Simulation summary

1. α-cristobalite SiO2(101) with 4.9 single silanols per nm², C atom (in C2H7HfO2S; bonded to 3 H and O; one of 2 alike) of the adsorbed product of the step O-Hf(OMe)3* + H2S → O-Hf(OMe)2(SH)* + MeOH (earlier: Hf(OMe)4 monomer binds at O-H and loses OMe as MeOH), coverage 0.61 per nm²: r2SCAN on r2SCAN+rVV10 geometries (remark: the product may have lower forms) atoms-in-molecules (AIM) charge on C in the ground state 0.57 e, q_Bader(C) with the core hole (hole charge included) -0.55 e, Bader electron gain ΔN of the adsorbate in response to core ionization (overestimates the transferred charge) 0.09